{"compound": "Ga2O3 with an amorphous structure", "system": "O atom (neighbours Ga at 1.87 Å (which has 3 O), Ga at 1.87 Å (4 O), Ga at 1.94 Å (5 O); 2.42 Å from the defect) at an O vacancy (charge 0; the missing O was bonded to 3 Ga; nearest metals Ga at 1.3 Å, Ga at 1.7 Å, Ga at 3.0 Å, Ga at 3.2 Å and Ga at 3.3 Å)", "method": "r²SCAN", "remark": "such values missed their lab check; a learned potential made the glass; includes a lasting rearrangement of the glass", "¹⁷O quadrupole coupling constant (C_Q) [MHz]": 5.84, "electric-field-gradient (EFG) asymmetry η": 0.29}
{"compound": "amorphous In-Ga-Zn oxide (In:Ga:Zn = 1:1:4)", "system": "O atom (bonded to 3 In and 1 Zn; 2.83 Å from the defect) at an O vacancy (charge 0; the missing O was bonded to 1 In and 3 Zn; nearest metals Zn at 1.5 Å, Zn at 1.7 Å, In at 1.9 Å, Zn at 2.5 Å and Zn at 3.6 Å)", "method": "LAK on r²SCAN geometries", "remark": "such values missed their lab check; a learned potential made the glass", "¹⁷O quadrupole coupling constant (C_Q) [MHz]": 2.07}
{"compound": "amorphous In-Ga-Zn-O (In:Ga:Zn = 1:1:2)", "system": "O atom (bonded to 1 Ga and 3 Zn; 2.54 Å from the defect) at interstitial H (charge +1; as a hydroxyl; nearest metals Ga at 2.5 Å, Zn at 2.6 Å, Zn at 2.6 Å, Ga at 2.7 Å and In at 2.7 Å)", "method": "r²SCAN", "remark": "such values missed their lab check; a learned potential made the glass", "¹⁷O quadrupole coupling constant (C_Q) [MHz]": -1.25, "electric-field-gradient (EFG) asymmetry η": 0.73}
{"compound": "amorphous In-Zn oxide (In:Zn = 5:1)", "system": "O atom (bonded to 3 In and 1 Zn at 2.09 to 2.28 Å), defect-free, quenched sample 2", "method": "HSE06 on r²SCAN geometries", "remark": "such values missed their lab check; a learned potential made the glass; the sign means little, as η is near 1", "¹⁷O quadrupole coupling constant (C_Q) [MHz]": -1.99}
{"compound": "amorphous InGaZnO4 generated with a cooling rate of 270 K/ps", "system": "O atom (bonded to 1 In, 1 Ga and 1 Zn; to 2 In, 1 Ga and 1 Zn without the defect; 2.84 Å from the defect) at an O vacancy holding two H (charge 0; as two H on metals; the missing O was bonded to 2 Ga and 1 Zn; nearest metals Zn at 1.8 Å, Ga at 2.0 Å, Ga at 2.2 Å, In at 3.6 Å and Zn at 3.7 Å)", "method": "r²SCAN", "remark": "such values missed their lab check; a learned potential made the glass; includes a lasting rearrangement of the glass", "¹⁷O quadrupole coupling constant (C_Q) [MHz]": 4.77, "electric-field-gradient (EFG) asymmetry η": 0.52}
{"compound": "amorphous In-Ga-Zn-O (In:Ga:Zn = 1:3:2)", "system": "O atom (bonded to 1 In and 2 Ga at 1.84 to 2.12 Å), defect-free, melt-quenched sample 2", "method": "r²SCAN", "remark": "such values missed their lab check; a learned potential made the glass", "¹⁷O quadrupole coupling constant (C_Q) [MHz]": 5.65, "electric-field-gradient (EFG) asymmetry η": 0.16}
{"compound": "a-Ga-Zn-O (cation ratio Ga:Zn = 1:1)", "system": "O atom (bonded to 2 Ga and 1 Zn at 1.86 to 1.96 Å) (the lower in coupling of 2 such), defect-free, melt-quenched sample 1", "method": "r²SCAN with semicore states", "remark": "such values missed their lab check; a learned potential made the glass", "¹⁷O quadrupole coupling constant (C_Q) [MHz]": 6.07}
{"compound": "a-In-Ga-O (cation ratio In:Ga = 1:1)", "system": "O atom (bonded to 2 In and 1 Ga at 1.85 to 2.09 Å), defect-free, melt-quenched sample 2", "method": "r²SCAN with semicore states", "remark": "such values missed their lab check; a learned potential made the glass; the sign means little, as η is near 1", "¹⁷O quadrupole coupling constant (C_Q) [MHz]": -4.58}
{"compound": "amorphous In-Ga-Zn oxide (In:Ga:Zn = 2:2:1)", "system": "O atom (bonded to 2 In and 1 Ga; 3.90 Å from the defect) at interstitial H (charge -1; as H on metal; nearest metals In at 1.8 Å, Ga at 1.9 Å, Zn at 3.3 Å, In at 3.4 Å and In at 3.4 Å)", "method": "r²SCAN", "remark": "such values missed their lab check; a learned potential made the glass; usually not the lowest form at this charge; includes a lasting rearrangement of the glass", "¹⁷O quadrupole coupling constant (C_Q) [MHz]": 3.39, "electric-field-gradient (EFG) asymmetry η": 0.78}
{"compound": "amorphous In-Zn oxide (In:Zn = 1:3)", "system": "O atom (bonded to 1 In and 3 Zn at 1.99 to 2.38 Å), defect-free, quenched sample 2", "method": "HSE06 on r²SCAN geometries", "remark": "such values missed their lab check; a learned potential made the glass", "¹⁷O quadrupole coupling constant (C_Q) [MHz]": 1.65}
{"compound": "amorphous In-Ga-Zn-O (In:Ga:Zn = 2:1:3)", "system": "O atom (bonded to 2 In and 2 Zn; 3.01 Å from the defect) at an O vacancy (charge +2; the missing O was bonded to 1 In, 1 Ga and 2 Zn; nearest metals Zn at 2.1 Å, Zn at 2.2 Å, In at 2.4 Å, Ga at 2.5 Å and In at 3.0 Å)", "method": "r²SCAN", "remark": "such values missed their lab check; a learned potential made the glass", "¹⁷O quadrupole coupling constant (C_Q) [MHz]": 2.84, "electric-field-gradient (EFG) asymmetry η": 0.62}
{"compound": "amorphous In2O3", "system": "O atom (bonded to 4 In at 2.06 to 2.34 Å), defect-free, quenched sample 3", "method": "HSE06 on r²SCAN geometries", "remark": "such values missed their lab check; a learned potential made the glass", "¹⁷O quadrupole coupling constant (C_Q) [MHz]": 2.83}
{"compound": "amorphous In-Ga-Zn oxide (In:Ga:Zn = 2:1:1)", "system": "O atom (bonded to 1 In, 1 Ga and 1 Zn; 2.93 Å from the defect) at interstitial H (charge -1; as H on metal; nearest metals Ga at 1.8 Å, In at 2.0 Å, Zn at 2.5 Å, In at 3.1 Å and Ga at 3.2 Å)", "method": "HSE06 on r²SCAN geometries", "remark": "such values missed their lab check; a learned potential made the glass; usually not the lowest form at this charge; the sign means little, as η is near 1", "¹⁷O quadrupole coupling constant (C_Q) [MHz]": 4.51}
{"compound": "amorphous In-Ga-Zn oxide (In:Ga:Zn = 4:2:3)", "system": "O atom (bonded to 2 In and 2 Zn; to 2 In and 1 Zn without the defect; 3.38 Å from the defect) at an O vacancy (charge +2; the missing O was bonded to 2 In, 1 Ga and 1 Zn; nearest metals In at 2.0 Å, Zn at 2.3 Å, Ga at 2.3 Å, In at 2.7 Å and In at 3.4 Å)", "method": "r²SCAN", "remark": "such values missed their lab check; a learned potential made the glass; the structure isn't a minimum in HSE06", "¹⁷O quadrupole coupling constant (C_Q) [MHz]": 2.67, "electric-field-gradient (EFG) asymmetry η": 0.78}
{"compound": "amorphous In-Ga-Zn-O (In:Ga:Zn = 2:3:1)", "system": "O atom (bonded to 1 In and 2 Ga at 1.80 to 2.19 Å), defect-free, melt-quenched sample 1", "method": "r²SCAN", "remark": "such values missed their lab check; a learned potential made the glass", "¹⁷O quadrupole coupling constant (C_Q) [MHz]": 4.37, "electric-field-gradient (EFG) asymmetry η": 0.53}
{"compound": "amorphous In-Ga oxide (In:Ga = 3:1)", "system": "O atom (bonded to 3 In and 1 Ga; 3.50 Å from the defect) at interstitial H (charge +1; as a hydroxyl; nearest metals In at 2.8 Å, Ga at 2.9 Å, In at 2.9 Å, In at 3.1 Å and In at 3.1 Å)", "method": "r²SCAN", "remark": "such values missed their lab check; a learned potential made the glass; includes a lasting rearrangement of the glass", "¹⁷O quadrupole coupling constant (C_Q) [MHz]": 2.40, "electric-field-gradient (EFG) asymmetry η": 0.76}
{"compound": "amorphous In-Zn oxide (In:Zn = 1:1)", "system": "O atom (bonded to 4 In; 3.38 Å from the defect) at interstitial H (charge +1; as a hydroxyl; nearest metals In at 2.6 Å, Zn at 2.6 Å, In at 2.7 Å, In at 2.9 Å and In at 3.0 Å)", "method": "r²SCAN", "remark": "such values missed their lab check; a learned potential made the glass; includes a lasting rearrangement of the glass", "¹⁷O quadrupole coupling constant (C_Q) [MHz]": -2.76, "electric-field-gradient (EFG) asymmetry η": 0.48}
{"compound": "amorphous Ga-Zn oxide (Ga:Zn = 1:5)", "system": "O atom (bonded to 4 Zn; 1.99 Å from the defect) at interstitial H (charge -1; as a hydroxyl; nearest metals Zn at 2.3 Å, Zn at 2.4 Å, Ga at 2.5 Å, Zn at 2.5 Å and Zn at 2.6 Å)", "method": "HSE06 on r²SCAN geometries", "remark": "such values missed their lab check; a learned potential made the glass; it may ionize in a larger cell; metals trap two of the electrons, and in HSE06 such forms are almost never as stable as charge +1; includes a lasting rearrangement of the glass", "¹⁷O quadrupole coupling constant (C_Q) [MHz]": -1.69}
{"compound": "amorphous In-Zn oxide (In:Zn = 1:5)", "system": "O atom (bonded to 1 In and 3 Zn; 1.83 Å from the defect) at interstitial H (charge -1; as a hydroxyl; nearest metals Zn at 2.3 Å, Zn at 2.4 Å, Zn at 2.4 Å, Zn at 2.5 Å and In at 2.8 Å)", "method": "HSE06 on r²SCAN geometries", "remark": "such values missed their lab check; a learned potential made the glass; it may ionize in a larger cell; metals trap two of the electrons, and in HSE06 such forms are almost never as stable as charge +1", "¹⁷O quadrupole coupling constant (C_Q) [MHz]": 1.86}
{"compound": "a-Ga-Zn-O (cation ratio Ga:Zn = 2:1)", "system": "O atom (bonded to 3 Ga; 3.45 Å from the defect) at interstitial H (charge -1; as a hydroxyl; nearest metals Ga at 2.4 Å, Zn at 2.4 Å, Ga at 2.7 Å, Ga at 2.9 Å and Ga at 2.9 Å)", "method": "r²SCAN", "remark": "such values missed their lab check; a learned potential made the glass; metals trap two of the electrons, and in HSE06 such forms are almost never as stable as charge +1; includes a lasting rearrangement of the glass", "¹⁷O quadrupole coupling constant (C_Q) [MHz]": 5.49, "electric-field-gradient (EFG) asymmetry η": 0.58}